Calculated properties

Sc6Zn2In (Immm, #71) by r²SCAN → plasma energy 1.71 eV, √⟨v_F²⟩ 1.86 ×10⁵ m/s, figure of merit ρ_0λ 33.9 ×10⁻¹⁶ Ω m², minimum plasma frequency 0.98 eV, maximum plasma frequency 2.36 eV, ρλ along the most favorable axis 19.6 ×10⁻¹⁶ Ω m²
Cu3Zn2Al2 (R-3m, #166) by r²SCAN → plasma energy 8.17 eV, √⟨v_F²⟩ 11.6 ×10⁵ m/s, figure of merit ρ_0λ 8.74 ×10⁻¹⁶ Ω m², minimum plasma frequency 7.76 eV, maximum plasma frequency 8.37 eV, ρλ along the most favorable axis 8.38 ×10⁻¹⁶ Ω m²
MoNi3 (Pmmn) by r²SCAN → plasma energy 3.90 eV, √⟨v_F²⟩ 2.94 ×10⁵ m/s, figure of merit ρ_0λ 10.4 ×10⁻¹⁶ Ω m², minimum plasma frequency 2.40 eV, maximum plasma frequency 5.69 eV, ρλ along the most favorable axis 4.84 ×10⁻¹⁶ Ω m²
La2AgBi (P4/mmm, #123) by r2SCAN+rVV10 → plasma energy 3.33 eV, √⟨v_F²⟩ 4.56 ×10⁵ m/s, figure of merit ρ_0λ 21.6 ×10⁻¹⁶ Ω m², minimum plasma frequency 3.16 eV, maximum plasma frequency 3.66 eV, ρλ along the most favorable axis 17.7 ×10⁻¹⁶ Ω m²
Ag2NiF5 (Pbam, #55) by r2SCAN+U → plasma energy 0.83 eV, √⟨v_F²⟩ 1.46 ×10⁵ m/s, figure of merit ρ_0λ 113 ×10⁻¹⁶ Ω m², minimum plasma frequency 0.41 eV, maximum plasma frequency 1.10 eV, ρλ along the most favorable axis 67.2 ×10⁻¹⁶ Ω m²
Sc2Ir5P2 (P4/mmm, #123) by r²SCAN → plasma energy 3.37 eV, √⟨v_F²⟩ 4.57 ×10⁵ m/s, figure of merit ρ_0λ 20.6 ×10⁻¹⁶ Ω m², minimum plasma frequency 2.90 eV, maximum plasma frequency 3.58 eV, ρλ along the most favorable axis 17.9 ×10⁻¹⁶ Ω m²
Ti2Ni2Sn (Cmmm, #65) by r²SCAN → plasma energy 3.90 eV, √⟨v_F²⟩ 4.04 ×10⁵ m/s, figure of merit ρ_0λ 13.6 ×10⁻¹⁶ Ω m², minimum plasma frequency 2.28 eV, maximum plasma frequency 5.42 eV, ρλ along the most favorable axis 7.46 ×10⁻¹⁶ Ω m²
LiCa2Rh2 (Immm, #71) by r²SCAN → plasma energy 3.84 eV, √⟨v_F²⟩ 5.68 ×10⁵ m/s, figure of merit ρ_0λ 21.8 ×10⁻¹⁶ Ω m², minimum plasma frequency 1.83 eV, maximum plasma frequency 5.88 eV, ρλ along the most favorable axis 10.4 ×10⁻¹⁶ Ω m²
YbCdSn (P-62m, #189) by r²SCAN → plasma energy 0.92 eV, √⟨v_F²⟩ 2.44 ×10⁵ m/s, figure of merit ρ_0λ 156 ×10⁻¹⁶ Ω m², minimum plasma frequency 0.84 eV, maximum plasma frequency 1.07 eV, ρλ along the most favorable axis 133 ×10⁻¹⁶ Ω m²
Ca2Ir5InSi2 (P4/mbm, #127) by r²SCAN → plasma energy 3.71 eV, √⟨v_F²⟩ 5.45 ×10⁵ m/s, figure of merit ρ_0λ 20.3 ×10⁻¹⁶ Ω m², minimum plasma frequency 2.75 eV, maximum plasma frequency 5.12 eV, ρλ along the most favorable axis 10.9 ×10⁻¹⁶ Ω m²
Ni5Cu2Zn5 (C2/m) by r²SCAN → plasma energy 4.94 eV, √⟨v_F²⟩ 5.11 ×10⁵ m/s, figure of merit ρ_0λ 11.6 ×10⁻¹⁶ Ω m², minimum plasma frequency 3.94 eV, maximum plasma frequency 5.54 eV, ρλ along the most favorable axis 9.62 ×10⁻¹⁶ Ω m²
La2TeS (R-3m) by r2SCAN+rVV10 → plasma energy 2.21 eV, √⟨v_F²⟩ 4.27 ×10⁵ m/s, figure of merit ρ_0λ 45.2 ×10⁻¹⁶ Ω m², minimum plasma frequency 1.22 eV, maximum plasma frequency 2.57 eV, ρλ along the most favorable axis 34.2 ×10⁻¹⁶ Ω m²
Li2AgNpS4 (P2/m) by r²SCAN → plasma energy 1.28 eV, √⟨v_F²⟩ 2.33 ×10⁵ m/s, figure of merit ρ_0λ 76.5 ×10⁻¹⁶ Ω m², minimum plasma frequency 1.10 eV, maximum plasma frequency 1.54 eV, ρλ along the most favorable axis 60.5 ×10⁻¹⁶ Ω m²
AuSnF (C2, #5) by r²SCAN → plasma energy 3.85 eV, √⟨v_F²⟩ 7.46 ×10⁵ m/s, figure of merit ρ_0λ 27.5 ×10⁻¹⁶ Ω m², minimum plasma frequency 2.76 eV, maximum plasma frequency 4.31 eV, ρλ along the most favorable axis 23.9 ×10⁻¹⁶ Ω m²
ZrTaAu (P4/nmm, #129) by r²SCAN → plasma energy 4.30 eV, √⟨v_F²⟩ 4.09 ×10⁵ m/s, figure of merit ρ_0λ 11.4 ×10⁻¹⁶ Ω m², minimum plasma frequency 3.28 eV, maximum plasma frequency 4.73 eV, ρλ along the most favorable axis 9.31 ×10⁻¹⁶ Ω m²
DyNi4Si (Cmmm, #65) by r²SCAN → plasma energy 4.45 eV, √⟨v_F²⟩ 4.19 ×10⁵ m/s, figure of merit ρ_0λ 11.2 ×10⁻¹⁶ Ω m², minimum plasma frequency 3.87 eV, maximum plasma frequency 5.10 eV, ρλ along the most favorable axis 9.50 ×10⁻¹⁶ Ω m²
Sr2Cu3InGa4 (P-4m2, #115) by r²SCAN → plasma energy 5.21 eV, √⟨v_F²⟩ 7.04 ×10⁵ m/s, figure of merit ρ_0λ 13.2 ×10⁻¹⁶ Ω m², minimum plasma frequency 4.13 eV, maximum plasma frequency 5.68 eV, ρλ along the most favorable axis 10.8 ×10⁻¹⁶ Ω m²
CaNiAl5 (P4/mmm, #123) by r²SCAN → plasma energy 5.14 eV, √⟨v_F²⟩ 8.07 ×10⁵ m/s, figure of merit ρ_0λ 16.0 ×10⁻¹⁶ Ω m², minimum plasma frequency 3.78 eV, maximum plasma frequency 5.70 eV, ρλ along the most favorable axis 13.5 ×10⁻¹⁶ Ω m²
Hg2InCl (Cmcm) by r2SCAN+rVV10 → plasma energy 3.03 eV, √⟨v_F²⟩ 8.83 ×10⁵ m/s, figure of merit ρ_0λ 51.9 ×10⁻¹⁶ Ω m², minimum plasma frequency 0.98 eV, maximum plasma frequency 3.89 eV, ρλ along the most favorable axis 33.2 ×10⁻¹⁶ Ω m²
Nb5V2Mo5 (C2/m) by r²SCAN → plasma energy 5.93 eV, √⟨v_F²⟩ 5.35 ×10⁵ m/s, figure of merit ρ_0λ 8.30 ×10⁻¹⁶ Ω m², minimum plasma frequency 5.64 eV, maximum plasma frequency 6.23 eV, ρλ along the most favorable axis 7.45 ×10⁻¹⁶ Ω m²
SrLaN4 (C2, #5) by r²SCAN → plasma energy 4.64 eV, √⟨v_F²⟩ 5.07 ×10⁵ m/s, figure of merit ρ_0λ 12.2 ×10⁻¹⁶ Ω m², minimum plasma frequency 2.78 eV, maximum plasma frequency 5.46 eV, ρλ along the most favorable axis 8.99 ×10⁻¹⁶ Ω m²
LiEuBO3 (C2/m, #12) by r²SCAN → plasma energy 0.21 eV, √⟨v_F²⟩ 1.04 ×10⁵ m/s, minimum plasma frequency 0.16 eV, maximum plasma frequency 0.27 eV, transport spin polarization 100 %
Sc5SbTe4 (I4/m, #87) by r2SCAN+rVV10 → plasma energy 4.36 eV, √⟨v_F²⟩ 5.18 ×10⁵ m/s, figure of merit ρ_0λ 14.1 ×10⁻¹⁶ Ω m², minimum plasma frequency 4.23 eV, maximum plasma frequency 4.62 eV, ρλ along the most favorable axis 13.1 ×10⁻¹⁶ Ω m²
La12Co6Al (Im-3, #204) by r²SCAN → plasma energy 1.77 eV, √⟨v_F²⟩ 1.99 ×10⁵ m/s, figure of merit ρ_0λ 34.5 ×10⁻¹⁶ Ω m², transport spin polarization 6 %
ScHf3 (Pmm2, #25) by r²SCAN → plasma energy 3.19 eV, √⟨v_F²⟩ 3.74 ×10⁵ m/s, figure of merit ρ_0λ 18.8 ×10⁻¹⁶ Ω m², minimum plasma frequency 2.44 eV, maximum plasma frequency 3.63 eV, ρλ along the most favorable axis 14.6 ×10⁻¹⁶ Ω m²
ErNiP (P63/mmc) by r²SCAN → plasma energy 3.71 eV, √⟨v_F²⟩ 4.46 ×10⁵ m/s, figure of merit ρ_0λ 17.0 ×10⁻¹⁶ Ω m², minimum plasma frequency 3.37 eV, maximum plasma frequency 3.86 eV, ρλ along the most favorable axis 16.7 ×10⁻¹⁶ Ω m²
HoPtGe (Pnma, #62) by r²SCAN → plasma energy 4.05 eV, √⟨v_F²⟩ 5.60 ×10⁵ m/s, figure of merit ρ_0λ 17.7 ×10⁻¹⁶ Ω m², minimum plasma frequency 3.46 eV, maximum plasma frequency 4.94 eV, ρλ along the most favorable axis 11.8 ×10⁻¹⁶ Ω m²
VRuP2 (Pmc21) by r²SCAN → plasma energy 2.09 eV, √⟨v_F²⟩ 2.31 ×10⁵ m/s, figure of merit ρ_0λ 28.1 ×10⁻¹⁶ Ω m², minimum plasma frequency 1.52 eV, maximum plasma frequency 2.56 eV, ρλ along the most favorable axis 21.2 ×10⁻¹⁶ Ω m²
CaLa8Ru4 (C2/m) by r²SCAN → plasma energy 1.73 eV, √⟨v_F²⟩ 2.21 ×10⁵ m/s, figure of merit ρ_0λ 38.9 ×10⁻¹⁶ Ω m², minimum plasma frequency 1.48 eV, maximum plasma frequency 1.89 eV, ρλ along the most favorable axis 33.3 ×10⁻¹⁶ Ω m²
Ca2Rh2InSn3 (Cm, #8) by r²SCAN → plasma energy 4.30 eV, √⟨v_F²⟩ 6.31 ×10⁵ m/s, figure of merit ρ_0λ 17.6 ×10⁻¹⁶ Ω m², minimum plasma frequency 3.72 eV, maximum plasma frequency 5.06 eV, ρλ along the most favorable axis 13.5 ×10⁻¹⁶ Ω m²
Au3Bi5Sb (P31m, #157) by r2SCAN+rVV10 → plasma energy 6.87 eV, √⟨v_F²⟩ 10.3 ×10⁵ m/s, figure of merit ρ_0λ 11.4 ×10⁻¹⁶ Ω m², minimum plasma frequency 6.19 eV, maximum plasma frequency 7.19 eV, ρλ along the most favorable axis 10.7 ×10⁻¹⁶ Ω m²
CaLaPdGe2 (C2/m, #12) by r²SCAN → plasma energy 2.61 eV, √⟨v_F²⟩ 3.64 ×10⁵ m/s, figure of merit ρ_0λ 28.3 ×10⁻¹⁶ Ω m², minimum plasma frequency 1.82 eV, maximum plasma frequency 3.32 eV, ρλ along the most favorable axis 18.5 ×10⁻¹⁶ Ω m²